DFT results

Q: What does r2SCAN+rVV10 give for the initially clean (010) facet of α-phase MoO₃ with HBr adsorbed to a surface density of 5.4 × 10¹⁴ molecules/cm² (periodic surface cell, 1.29 nm² in area) (remark: a rebuilt layer, which a real surface needn't reach; from a provisional projection; the slab may be too thin)?
A: The mean ICOHP per H-O bond, added H with 1 O neighbors is -8.76 eV and the ICOBI_avg (H–O) for added H with 1 H–O bonds is 0.67.

Q: What does r2SCAN+rVV10 give for HBr-adsorbed a-Al₂O₃ (2.7 HBr/nm², initially bare surface) (periodic surface cell, 1.11 nm² in area) (remark: a rebuilt layer, which a real surface needn't reach; from a provisional projection; one patch of a glass that a learned potential made)?
A: The mean ICOHP per H-O bond, added H with 1 O neighbors is -8.81 eV and the ICOBI_avg (H–O) for added H with 1 H–O bonds is 0.71.